Computed values

MS2 predicts that half-Heusler YNiBi has a density of 9.00 g/cc. r²SCAN predicts that NiCu6Sn (P4/nmm, no. 129) has a density of 9.30 g/cc, a decomposition energy (negative if stable) of 59 meV per atom, a cohesive energy of 3.90 eV per atom and a density of states at the Fermi level of 0.42 per eV per atom. r2SCAN+U+rVV10 gives MnGeTeO6 (Pna21, no. 33) a density of 5.47 g/cc and a decomposition energy (negative if stable) of 170 meV per atom. r²SCAN predicts that Ga2GeWN4 (P3m1, no. 156) has a density of 7.25 g/cc and a cohesive energy of 4.78 eV per atom. r²SCAN predicts that Ta3O4N (P63/m, no. 176) has a density of 10.86 g/cc, a decomposition energy (negative if stable) of 47 meV per atom, a cohesive energy of 7.48 eV per atom and a density of states at the Fermi level of 0.01 per eV per atom. r²SCAN gives Sr3RhO5 (C2/c) a density of 5.69 g/cc, a decomposition energy (negative if stable) of 13 meV per atom, a cohesive energy of 5.16 eV per atom and a density of states at the Fermi level of 0.14 per eV per atom. r²SCAN gives BaRh2Ge2As4 (P-1, no. 2) a density of 6.52 g/cc, a decomposition energy (negative if stable) of 157 meV per atom, a cohesive energy of 4.07 eV per atom and a density of states at the Fermi level of 0.28 per eV per atom. r²SCAN predicts that RaCN2 (I4/mcm) has a density of 6.25 g/cc, a decomposition energy (negative if stable) of -456 meV per atom and a cohesive energy of 5.52 eV per atom. r²SCAN gives TlSbO3 (R-3, no. 148) a density of 6.79 g/cc and a cohesive energy of 4.03 eV per atom. r2SCAN+U+rVV10 predicts that epsilon-Fe2O3 has a density of 5.01 g/cc and a decomposition energy (negative if stable) of 41 meV per atom. As measured, Fe2O3 (hexagonal, R-3c) has a density of 5.24 g/cm³. r²SCAN predicts that RhOCl (F-43m, no. 216) has a density of 4.97 g/cc and a cohesive energy of 3.98 eV per atom. r2SCAN+rVV10 predicts that Ba3IrO5 (C2/c) has a density of 7.59 g/cc, a decomposition energy (negative if stable) of 3 meV per atom and a cohesive energy of 5.52 eV per atom. r²SCAN gives HfZr2C (Cm, no. 8) a density of 8.44 g/cc, a decomposition energy (negative if stable) of 18 meV per atom, a cohesive energy of 6.90 eV per atom and a density of states at the Fermi level of 0.47 per eV per atom. r2SCAN+rVV10 gives CoS2 (Pnnm) a density of 4.79 g/cc, a decomposition energy (negative if stable) of 7 meV per atom, a cohesive energy of 4.21 eV per atom and a density of states at the Fermi level of 0.33 per eV per atom. When CoS2 (pyrite type, Pa-3) is measured, the density is 4.811 g/cm³ (X-ray density). r²SCAN gives Ta5B3 (Cmcm, no. 63) a density of 14.95 g/cc, a decomposition energy (negative if stable) of 26 meV per atom, a cohesive energy of 7.96 eV per atom and a density of states at the Fermi level of 0.35 per eV per atom. r²SCAN predicts that MgMoO (Cm, no. 8) has a density of 6.58 g/cc, a decomposition energy (negative if stable) of 96 meV per atom, a cohesive energy of 5.28 eV per atom and a density of states at the Fermi level of 0.23 per eV per atom. r²SCAN gives ScCo4Al8 (I4/mmm, no. 139) a density of 4.64 g/cc, a decomposition energy (negative if stable) of 57 meV per atom, a cohesive energy of 4.43 eV per atom and a density of states at the Fermi level of 0.54 per eV per atom. r2SCAN+rVV10 gives Ag2ZnSnS3 (Cc) a density of 5.56 g/cc and a cohesive energy of 3.41 eV per atom. r²SCAN gives Ir2SiO6 (P21, no. 4) a density of 8.54 g/cc, a decomposition energy (negative if stable) of 82 meV per atom, a cohesive energy of 5.55 eV per atom and a density of states at the Fermi level of 0.28 per eV per atom. r²SCAN predicts that Li2Y2Ge2Mo9O24 (R3m, no. 160) has a density of 5.43 g/cc, a decomposition energy (negative if stable) of 27 meV per atom and a cohesive energy of 5.83 eV per atom. r²SCAN predicts that Mg3TiO5 (Cmme, no. 67) has a density of 3.59 g/cc, a decomposition energy (negative if stable) of 23 meV per atom and a cohesive energy of 5.77 eV per atom. r2SCAN+U predicts that Ni2InAlO5 (P-1) has a density of 5.90 g/cc and a decomposition energy (negative if stable) of 42 meV per atom. r2SCAN+rVV10 predicts that La2TiWS6 (P21, no. 4) has a density of 5.87 g/cc, a decomposition energy (negative if stable) of 108 meV per atom and a cohesive energy of 5.81 eV per atom. r²SCAN predicts that LiCoF4 (P21/c) has a density of 3.69 g/cc, a decomposition energy (negative if stable) of -21 meV per atom and a cohesive energy of 4.17 eV per atom. r2SCAN+rVV10 gives MgAu2S2 (I4/mmm) a density of 7.88 g/cc, a decomposition energy (negative if stable) of 274 meV per atom, a cohesive energy of 3.56 eV per atom and a density of states at the Fermi level of 0.09 per eV per atom. r²SCAN gives Ba2MnAlN3 (P-1, no. 2) a density of 5.53 g/cc, a decomposition energy (negative if stable) of 132 meV per atom and a cohesive energy of 4.49 eV per atom. r²SCAN gives PdGa2O5 (C2/m) a density of 5.94 g/cc, a decomposition energy (negative if stable) of 16 meV per atom and a cohesive energy of 4.45 eV per atom. r2SCAN+rVV10 predicts that MnRu2Se5 (P21, no. 4) has a density of 7.16 g/cc, a decomposition energy (negative if stable) of 50 meV per atom and a cohesive energy of 4.39 eV per atom. r²SCAN gives NiGe4 (P-3m1, no. 164) a density of 6.30 g/cc, a decomposition energy (negative if stable) of 46 meV per atom, a cohesive energy of 4.09 eV per atom and a density of states at the Fermi level of 0.21 per eV per atom. r2SCAN+rVV10 gives In27As24S4 (R3, no. 146) a density of 5.37 g/cc, a decomposition energy (negative if stable) of 17 meV per atom, a cohesive energy of 3.25 eV per atom and a density of states at the Fermi level of 0.10 per eV per atom. r2SCAN+rVV10 gives C3Sb4 (P321, no. 150) a density of 5.78 g/cc, a decomposition energy (negative if stable) of 7 meV per atom, a cohesive energy of 4.89 eV per atom and a density of states at the Fermi level of 0.05 per eV per atom. r²SCAN gives Y2Pt3Si (Cm, no. 8) a density of 11.42 g/cc, a decomposition energy (negative if stable) of 51 meV per atom, a cohesive energy of 6.24 eV per atom and a density of states at the Fermi level of 0.68 per eV per atom.